crystal  system  functional  remark  result
reduced-density amorphous InGaZnO4 (ρ = 5.24 g cm⁻³)  O atom (bonded to 1 In and 2 Ga at 1.87 to 2.23 Å), defect-free, melt-quenched sample 1  HSE06 on r²SCAN geometries  such values missed their lab check; a learned potential made the glass  quadrupole coupling C_Q of ¹⁷O 5.72 MHz
transition structure for Rh(C2H5)ClI(PF3) formation from RhCl(PF3) and CH3CH2I by gas-phase oxidative addition  via the spin-triplet route  ωB97X-D3(BJ)  -  C-I distance (breaking bond) 2.49 Å; C-I Mayer bond order (breaking bond) 0.52; Rh-C distance (forming bond) 2.12 Å; Rh-C Mayer bond order (forming bond) 0.59; Rh-I distance (forming bond) 2.63 Å; Rh-I Mayer bond order (forming bond) 0.78